PET-OMat-S+D3(BJ) (machine-learned potential) run on In2GaAlSe6 (Cm), sheet, 1 layer finished: cleaving energy = 0.27 J/m^2
PBE run on Y2GeSiO7 (Cm) finished: lattice parameter a = 6.986 angstrom, b-axis lattice constant = 9.152 angstrom, c-axis length = 4.894 angstrom